{"formula": "gas-phase dissociative ionization e⁻ + InCp3 → InCp2⁺ (rearranged) + Cp + 2 e⁻", "xc": "r²SCAN-D4//ωB97X-D3(BJ)", "remark": "not checked against measurements", "thermochemical threshold energy at 0 K [eV]": 8.28}
{"formula": "the gas-phase ion-pair formation e⁻ + Sb(NMe2)3 → Sb(NMe2)2⁻ + NMe2⁺ (rearranged) + e⁻", "xc": "CCSD(T)//ωB97X-D3(BJ)", "remark": "not checked against measurements", "thermochemical threshold energy at 0 K [eV]": 7.01}
{"formula": "gas-phase dissociative electron attachment e⁻ + CuCp(NH3) → Cu(NH3)⁻ (as loosely held pieces) + Cp", "xc": "r²SCAN-D4//ωB97X-D3(BJ)", "remark": "not checked against measurements", "thermochemical threshold energy at 0 K [eV]": 2.38}
{"formula": "gas-phase ion-pair formation e⁻ + TeMe(NEt2) → Te(NEt2)⁺ + CH3⁻ + e⁻", "xc": "B2GP-PLYP-D3(BJ)//ωB97X-D3(BJ)", "remark": "not checked against measurements; a ground state's spin is unsure", "thermochemical threshold energy at 0 K [eV]": 9.24}
{"formula": "gas-phase ion-pair formation e⁻ + Cr(CO)5(NCMe) → Cr(CO)4(NCMe)⁻ (rearranged) + CO⁺ + e⁻", "case": "NCMe: acetonitrile", "xc": "PBE0-D3(BJ)//ωB97X-D3(BJ)", "remark": "not checked against measurements", "thermochemical threshold energy at 0 K [eV]": 14.23}
{"formula": "gas-phase dissociative electron attachment e⁻ + IrCp(CO)(NCMe) → Ir(CO)(NCMe)⁻ (rearranged) + Cp", "case": "NCMe: acetonitrile", "xc": "PBE0-D3(BJ)//ωB97X-D3(BJ)", "remark": "not checked against measurements", "thermochemical threshold energy at 0 K [eV]": 1.62}
{"formula": "gas-phase dissociative ionization e⁻ + NbCl5(NHMe2) → NbCl4(NHMe2)⁺ + Cl + 2 e⁻", "xc": "PBE0-D3(BJ)//ωB97X-D3(BJ)", "remark": "not checked against measurements", "thermochemical threshold energy at 0 K [eV]": 10.08}
{"formula": "the gas-phase dissociative ionization e⁻ + MoCl5(OH) → MoCl5 + OH⁺ + 2 e⁻", "xc": "CCSD(T)//ωB97X-D3(BJ)", "remark": "not checked against measurements; some of this molecule's thresholds have a large triples correction", "thermochemical threshold energy at 0 K [eV]": 14.96}